Computed values

When an In atom (bonded to 5 O; 3.66 Å from the defect) at an O vacancy holding two H (charge 0; as two H on metals; the missing O was bonded to 2 In and 2 Zn; nearest metals In at 2.0 Å, Zn at 2.2 Å, In at 2.3 Å, Zn at 2.5 Å and Zn at 3.5 Å) in underdense amorphous InGaZnO$_4$ of density 5.53 g/cm³ is calculated with HSE06 on r²SCAN geometries (remark: such values missed their lab check, which had only other elements; a learned potential made the glass), the ¹¹⁵In NMR quadrupolar coupling parameter C_Q is 245 MHz.